{"formula": "B20 ruthenium monosilicide", "case": "germanium substitutional on silicon (Ge_Si)", "xc": "r2SCAN with HSE06 band edges", "remark": "this method missed its lab check", "sole stable charge state [e]": 0.00}
{"formula": "bare (110) face of tungsten", "case": "Mo(CO)6 adsorbed on a full inhibitor layer of 3-hexyne (bound by hexyne → C6H9* + ½ H2; 3.4 per nm²), slab cell with a surface area of 1.48 nm²", "xc": "r2SCAN+rVV10", "d(C_mol···H_inh), shortest [Å]": 2.62, "vertical position of the precursor's Mo atom relative to the topmost non-hydrogen atom of the unperturbed layer, positive above [Å]": 3.4, "Bader net charge of the adsorbate [e]": -0.03}